DFT results

crystal & case & functional & remark & log10 of the reaction rate per free site (s⁻¹) from the gas at 1 Torr and 150 °C & log10 of the reaction rate per free site (s⁻¹) from the gas at 1 Torr and 250 °C & log10 of the reaction rate per free site (s⁻¹) from the gas at 1 Torr and 350 °C & log10 of the unimolecular rate constant in s⁻¹ at 150 °C, adsorbed state to transition state & log10 of the unimolecular rate constant in s⁻¹ at 250 °C, adsorbed state to transition state & log10 of the unimolecular rate constant in s⁻¹ at 350 °C, adsorbed state to transition state \\
\hline
fluorine-terminated m-HfO$_{2}$($\bar{1}$11) with a F surface density of 18.3 nm⁻² & ligand transfer F* + SiBr4 → Br* + SiFBr3, which hands Br to a top Hf atom (originally bonded to 5 F and 3 O), 1.31 nm² cell & transition-state theory on ωB97M-V//r2SCAN+rVV10 & r2SCAN+rVV10 missed its lab check on barriers; a higher saddle may lie on the way; a lower path may exist; the products lie above the transition state; the starting site has a lower form; the surface is metastable, as it has a lower form & -6.9 & -5.6 & -4.6 & -1.0 & 1.5 & 3.2 \\